Compound; Symmetry; Case; Theory; Remark; Formation energy per atom [eV atom⁻¹]
Mn6ZnSn intermetallic; Pm, No. 6; -; DFT-r2SCAN; -; -0.04
radium tin fluoride RaSnF6; R-3, No. 148; -; revTPSS; -; -3.10
yttrium bismuth indium oxide YBiIn2O6; P-6m2, No. 187; -; DFT-r2SCAN; -; -2.19
CrZn3 intermetallic; I4/mmm, No. 139; -; PET-OMat-S (machine-learned potential); -; 0.08
InAl2N2As; P3m1, No. 156; -; MS1; doubtful: it includes the strain energy of another functional's geometry; -0.35
In2Sc3Ga2P7; I4mm; -; DFT-r2SCAN; -; -0.67
RuCo2Pt5Ni2 intermetallic; P2/m, No. 10; -; SevenNet-0 (machine-learned potential); -; -0.03
strontium scandium sulfide SrScS2; R-3m, No. 166; -; DFT (LDA); -; -2.17
TiSb2O6F2; P-3m1, No. 164; -; SevenNet-0+D3(BJ) (machine-learned potential); doubtful: it relaxed to a cell whose proportions differ from the given one's by over 8%; -1.81
Cs2H2SSe; P-1, No. 2; P-1 order with 100% unlike pairs; DFT-r2SCAN; -; -0.89
MnAg4Sn intermetallic; R3m, No. 160; -; BEEF-vdW; doubtful: it includes the strain energy of another functional's geometry; 0.25
TiNbAl6 intermetallic; C2/m, No. 12; -; WC; doubtful: it includes the strain energy of another functional's geometry; -0.42